[vdW-DF-cx] Sc5IrNi4 (space group P4/mmm), (110) surface, 8.8 Å film (remark: doubtful: it includes the strain energy of another functional's geometry): surface formation energy = 1.9 J m-2
[DFT-PBEsol] SnCu2Sc2(100) slab (space group P4/mbm), t_film = 3.5 Å: surface formation energy = 1.5 J m-2
[hybrid DFT (HSE06)] AgTi2(101) slab (space group I4/mmm), t_film = 5.6 Å (remark: doubtful: it includes the strain energy of another functional's geometry): surface formation energy = 2.0 J m-2
[DFT (LDA)] Al8Ti(100) slab (space group I4/mmm), t_film = 8.6 Å: surface formation energy = 1.2 J m-2
[vdW-DF] Mn2FeAl3 (space group P4/mmm), (110) surface, 4.0 Å film (remark: doubtful: it includes the strain energy of another functional's geometry): surface formation energy = 1.6 J m-2
[rev-vdW-DF2] GaInZn(001) slab (space group C2/m), t_film = 6.0 Å (remark: doubtful: it includes the strain energy of another functional's geometry): surface formation energy = 0.7 J m-2
[PET-OMAD-S (machine-learned potential)] Nb2WMo4 (space group Fmm2), (100) surface, 6.3 Å film: surface formation energy = 3.4 J m-2
[r²SCAN+rVV10] CoRuMgSi(110) slab (space group F-43m), t_film = 12.3 Å (remark: doubtful: it includes the strain energy of another functional's geometry): surface formation energy = 2.2 J m-2
[hybrid DFT (HSE06)] BiLi2CsBr6(11-20) slab (space group R-3), t_film = 10.4 Å: surface formation energy = 0.1 J m-2
[DFT (r2SCAN)] Ag5Pt3(110) slab (space group P4/mmm), t_film = 5.9 Å: surface formation energy = 1.4 J m-2
[DFT (r2SCAN)] SnCs2Cl2At2(100) slab (space group I4/mmm), t_film = 8.3 Å: surface formation energy = 0.2 J m-2
[r²SCAN+rVV10] Pd2BaGe(11-20) slab (space group R-3m), t_film = 8.7 Å (remark: doubtful: it includes the strain energy of another functional's geometry): surface formation energy = 1.1 J m-2
[DFT (r2SCAN)] CaRuO3 (calcium ruthenium trioxide) (space group Pnma), (001)-oriented surface, t_film = 10.6 Å: surface formation energy = 1.4 J m-2
[r²SCAN+rVV10] CaRhNiSi2 (space group I-4m2), (100) surface, 7.9 Å film: surface formation energy = 1.8 J m-2
[HISS] Cd4SSe2Te(100) slab (space group I-42m), t_film = 12.2 Å (remark: doubtful: it includes the strain energy of another functional's geometry): surface formation energy = 0.7 J m-2
[hybrid DFT (HSE06)] Ni5Ta(100) slab (space group Cmmm), t_film = 3.6 Å (remark: doubtful: it includes the strain energy of another functional's geometry): surface formation energy = 2.5 J m-2
[DFT-PBEsol] Ni5Pt6Co(010) slab (space group Cmmm), t_film = 5.7 Å: surface formation energy = 2.5 J m-2
[SevenNet-0 (machine-learned potential)] CoPS (cobalt phosphosulphide) (space group Pca21), (100)-oriented surface, t_film = 5.3 Å: surface formation energy = 0.8 J m-2
[PET-OMat-S (machine-learned potential)] MnAgSe2(11-20) slab (space group R3m), t_film = 3.7 Å (remark: not the ground state): surface formation energy = 0.2 J m-2
[hybrid DFT (HSE06)] MgLaNi2Si2 (space group P-3m1), (11-20) surface, 8.2 Å film (remark: doubtful: it includes the strain energy of another functional's geometry): surface formation energy = 1.3 J m-2
[DFT-PBEsol] Zn2SnSb2(100) slab (space group I4cm), t_film = 8.3 Å: surface formation energy = 0.4 J m-2
[DFT-PBEsol] RhCu4Zn5 (space group P4/mmm), (101) surface, 8.7 Å film: surface formation energy = 1.8 J m-2
[DFT-PBEsol] Zn2Au2Mg3(100) slab (space group Cmmm), t_film = 10.1 Å: surface formation energy = 1.1 J m-2
[DFT-PBEsol] Cu2Co5(100) slab (space group Immm), t_film = 4.9 Å: surface formation energy = 2.6 J m-2